Simulation summary

Task: estimate the r2SCAN result for AuScSi (space group P$\bar{6}$m2) ((0001) biaxial strain, ε$_{∥}$ = -1.5%, ε$_{⊥}$ = 0) (remark: doubtful: the average over energy may be far from the value at the Fermi level itself, and can even change the other way).
Answer: density of states within about 0.2 eV of the Fermi level 0.233 states/eV per atom